Computed values

formula  case  theory  net atomic charge from Bader analysis for one Zr atom 3.7 Å from the center of the defect [e]
m-zirconium oxide  substitutional Li on the Zr site (LiZr), charge -1  r2SCAN  2.62